GGA-PBEsol gives Al5CoNi2Pt2 (#12) (ε_[010] = +1.6%, uniaxial) an electronic density of states near the Fermi level (within about 0.2 eV) of 0.431 states/eV per atom, a ΔE vs. the undeformed cell of 1.668 meV/atom and a longitudinal stress in uniaxial tension (+) or compression (−) of 2.662 GPa.

r2SCAN+rVV10 predicts that gold dioxide (#69) (initial structure: Fmmm, form 1) (remark: doubtful: two programs disagree under rev-vdW-DF2) has a b of 6.518 Å and a c of 9.495 Å.

r2SCAN+rVV10 predicts that YAg3 (Fm-3m) (remark: doubtful: it includes the strain energy of another functional's geometry) has a ΔHf of -0.20 eV atom⁻¹.

WC gives HfV (P-6m2) a magnetic moment of 0.61 μB per atom.